Simulation summary

CsCuClI [Cmcm] by r2SCAN -> average electron effective mass 0.31 m_0
silver gallium scandium sulfide (Ag2GaScS4) [I-4] by HSE06 (remark: doubtful) -> average electron effective mass 0.86 m_0
RbCu3SSe [P3m1] by r2SCAN -> average electron effective mass 0.45 m_0
silver gallium tin sulfide (AgGaSnS4) [I-4] by mBEEF -> average electron effective mass 0.28 m_0
beryllium zinc sulfide (BeZn2S3) [P3m1] by r2SCAN (remark: doubtful) -> average electron effective mass 0.24 m_0
potassium zirconium fluoride (K2ZrF6) [P-31m] by LDA -> average electron effective mass 0.78 m_0
BaB2C2 [I4/mcm] by mTASK -> average electron effective mass 0.77 m_0
potassium iridium sulfide (KIrS2) [P-3m1] by HSE06 -> average electron effective mass 0.44 m_0
lanthanum scandium indium nitride (LaSc2In2N5) [C2/m] by PBEsol -> average electron effective mass 0.49 m_0
beryllium sodium tin sulfide (BeNa2SnS4) [I-4] by r2SCAN -> average electron effective mass 0.41 m_0
hafnium tin platinum selenide (Hf2SnPtSe8) [P3m1] by r2SCAN+rVV10 -> average electron effective mass 0.46 m_0
cadmium magnesium sulfide (Cd6MgS7) [R3m] by TASK -> average electron effective mass 0.24 m_0
NaAsF6 [R-3] by r2SCAN -> average electron effective mass 0.97 m_0
LiNbO3-type MgTiO3 [R3c] by PBEsol+U -> average electron effective mass 1.87 m_0
HfTeH2 [R3m] by mBEEF -> average electron effective mass 0.29 m_0
sodium lithium telluride (NaLiTe) [P42/mmc] by TPSS -> average electron effective mass 0.24 m_0